compound & system & method & remark & result \\
\hline
gaseous MnCl & name: manganese monochloride & G0W0@ωB97X-D3(BJ)//ωB97X-D3(BJ) & not checked against measurements & binding energy of occupied level 7, counted from the highest, with levels of like energy grouped 14.5 eV; binding energy of occupied level 8, counted from the highest, with levels of like energy grouped 23.6 eV \\
gaseous pyridine & - & G0W0@ωB97X-D3(BJ)//ωB97X-D3(BJ) & - & binding energy of occupied level 7, counted from the highest, with levels of like energy grouped 15.0 eV; binding energy of occupied level 8, counted from the highest, with levels of like energy grouped 16.2 eV; binding energy of occupied level 9, counted from the highest, with levels of like energy grouped 16.3 eV; binding energy of occupied level 10, counted from the highest, with levels of like energy grouped 17.9 eV \\